At the binary-encounter-Bethe (BEB) theory on Hartree-Fock orbitals with an ωB97M-V threshold level, gaseous RhCp(vtms) (name: (cyclopentadienyl)(vinyltrimethylsilane)rhodium) (remark: not checked against measurements) shows a Maxwellian electron-impact ionization rate coefficient at T_e = 2 eV of 1.6e-15 m³/s, a Maxwellian electron-impact ionization rate coefficient at T_e = 3 eV of 9.3e-15 m³/s, a Maxwellian electron-impact ionization rate coefficient at T_e = 5 eV of 5e-14 m³/s and a Maxwellian electron-impact ionization rate coefficient at T_e = 10 eV of 2.4e-13 m³/s.
At the RPBE on r²SCAN geometries level, interstitially incorporated Ti in amorphous W2C (relaxed from the largest voids, mean over sites) (remark: not checked against measurements; a learned potential made the glass; the glass settled further at some sites; an estimate, as the glass settled further at some sites) shows an insertion energy relative to bulk Ti of -0.65 eV.
According to r²SCAN on r²SCAN+rVV10 geometries, reacted AlMe2(OiPr) (split into C4H10AlO (on Hf and O) and CH3 (on Hf)) on clean (001)-oriented monoclinic HfO2 surface (coverage 0.95 per nm²) (remark: the surface is metastable, as it has a lower form; other products may be lower) has an adsorbate-induced VL shift vs. the surface before adsorption of -0.58 eV.
According to r²SCAN+rVV10, zb-ZnO:Mn with Mn on 16.7% of cation sites (stress-free, one quasi-random Zn40Mn8O48 cell) (remark: not checked against measurements; an electronic state is unsure) has a cell length a of 4.568 Å.
According to ωB97M-V/SMD//B3LYP-D4, the third transition state in the aqueous cleavage of the Si-Ge bond of Si(OH)-Ge at a corner of a ten-atom cage cut from silicon and capped with H, as on a (111) face, with Si elsewhere (a cluster model of SiGe) by F⁻ (3 further explicit waters, etchant at 1 mol/L, associative path; at this point: H transfer) has an IAO net charge q(Si) of the central atom of 1.15 e and an intrinsic atomic orbital (IAO) charge of the departing germanium of -0.17 e.
According to r²SCAN+rVV10, SiH2Cl2/GaP(110), clean surface (coverage 0.80 per nm², intact) (remark: at best metastable, as a reacted form is lower in r2SCAN+rVV10) has a closest bonding distance of adsorbate Cl to surface Ga of 2.93 Å, a largest-magnitude change in Si-Cl bond length on adsorption (signed) of 0.019 Å and a largest-magnitude change in Si-H bond length on adsorption (signed) of -0.005 Å.
At the PBEsol ΔSCF on r²SCAN+rVV10 geometries level, a C atom (in CO; bonded to O, and to Ir of the surface) of reacted Cr(CO)6 (split into C4CrO4 (on Ir), CO2 (with O from the slab, with no bond to the surface) and CO (on Ir)) on Ir(111)-(2×2)-O (θ = 1/4, fcc sites) (coverage 0.98 per nm²) (remark: its lab check passed, but had no case like this; other products may be lower) shows a binding energy of the C 1s photoemission line (zero at the Fermi level, calibrated using one measured line) of 286.15 eV.
At the PBEsol on HSE06 geometries level, a Sr_Zr-Ta_Zr pair in baddeleyite (ZrO2) (charge 0, spin 1/2, about C1 symmetry, nucleus: Zr with 7 O at 2.03 to 2.47 Å, 2.04 Å from the atom with the most spin) (remark: this charge is never the stable one; the isotropic part is numerically unsure by about 3 MHz; the isotropic part lacks core polarization) shows a ⁹¹Zr isotropic hyperfine coupling constant of 9.84 MHz.